| formula | space group | case | method | remark | E_surf [J/m2] | measured |
|---|---|---|---|---|---|---|
| AlN | F-43m, cubic | (110) facet, d_slab = 4.6 Å | PBE | doubtful: it includes the strain energy of another functional's geometry | 2.4 | - |
| TiSb2 | I4/mcm, tetragonal | (101) facet, d_slab = 6.5 Å | r2SCAN | doubtful: it includes the strain energy of another functional's geometry | 0.9 | - |
| Ti5C2N3 | Immm, orthorhombic | (010) facet, d_slab = 6.4 Å | PBE | - | 1.3 | - |
| bcc Mo | - | (110) facet, d_slab = 6.7 Å | MEAM (force field) | - | 2.8 | Mo (bcc, Im-3m): mean surface energy = 2.2 J/m² |
| PtGe2 | Pnnm, orthorhombic | (010) facet, d_slab = 6.2 Å | PBEsol | - | 1.2 | - |
| CoFe | Cmmm, orthorhombic | (010) facet, d_slab = 15.9 Å | SevenNet-l3i5 (machine-learned potential) | - | 2.6 | - |
| rocksalt ScN | - | (001) facet, d_slab = 6.8 Å | WC | - | 1.4 | - |
| LiZn | Pm-3m, cubic | (110) facet, d_slab = 8.6 Å | PET-OMat-S (machine-learned potential) | - | 0.6 | - |